Computed values

## Pt6FeZr (P4/mmm)
r2SCAN results
shortest Fe–Pt bond length: 2.76 Å
nearest-neighbour Pt–Pt distance: 2.76 Å
shortest Zr–Pt bond length: 2.80 Å

## MoCe2LaN5 (I4/mcm)
r2SCAN results
shortest Mo–N bond length: 1.86 Å
shortest Ce–N bond length: 2.40 Å
shortest La–N bond length: 2.84 Å

## CoTl3Na3O8 (R-3m)
r2SCAN results
shortest Co–O bond length: 1.91 Å
shortest Tl–O bond length: 2.26 Å
shortest Na–O bond length: 2.39 Å

## CeAg2RbCl8 (P-1)
r2SCAN+rVV10 results
shortest Ag–Cl bond length: 2.45 Å
shortest Ce–Cl bond length: 2.61 Å
shortest Rb–Cl bond length: 3.27 Å

## Pd8Sc2Te (P4/mmm)
r2SCAN results
shortest Pd–Te bond length: 2.68 Å
shortest Sc–Pd bond length: 2.78 Å
nearest-neighbour Pd–Pd distance: 2.80 Å

## ZnHgLi2Cl6 (R3)
r2SCAN results
shortest Zn–Cl bond length: 2.38 Å
shortest Li–Cl bond length: 2.51 Å
shortest Hg–Cl bond length: 2.56 Å

## CsSrZnCl5 (C2/c)
r2SCAN+rVV10 results
shortest Zn–Cl bond length: 2.27 Å
shortest Sr–Cl bond length: 2.75 Å
shortest Cs–Cl bond length: 3.27 Å

## Sn4PdRuCa2 (Amm2)
r2SCAN results
shortest Ru–Sn bond length: 2.74 Å
shortest Pd–Sn bond length: 2.76 Å
shortest Ca–Ru bond length: 3.03 Å
shortest Ca–Pd bond length: 3.05 Å